With HSE06, we obtain for CsTl2Bi3Te6 [P-3m1] a calculated E_g of 0.86 eV. Calculations on K2CoS2 [Ibam] with HSE06 yield a calculated E_g of 3.70 eV. With r²SCAN, we obtain for RbMnCoH6 [Imma] a calculated E_g of 0.00 eV. Calculations on Mg2NiH4 (magnesium nickel hydride) [I-42m] with DD-r2SCANH yield a calculated E_g of 1.01 eV. When Mg2NiH4 (low-temperature monoclinic, C2/c) is measured, the band gap is 1.68 eV (powder, resistivity and reflection). Calculations on K2LuInBr6 [Pc] with r2SCAN+rVV10 yield a calculated E_g of 3.71 eV. With r2SCAN0, we obtain for HeCs2SiF6 [I4/mmm] a calculated E_g of 10.01 eV. With DD-r2SCANH with spin-orbit coupling, we obtain for RbBaAlF6 [P3m1] a calculated E_g of 13.59 eV. Calculations on Ba3V2S8 [R-3m] with PBE yield a calculated E_g of 1.13 eV.